Crystal & Space group & System & Method & Calculated widest gap near the Fermi level [eV] & Calculated gap between filled and empty levels [eV] \\
\hline
In6TeS3Se2 & P3m1 & O substituting for S (site 2 of 3), 1 in 9 & r2SCAN+D3(BJ) & 0.259 & 0.259 \\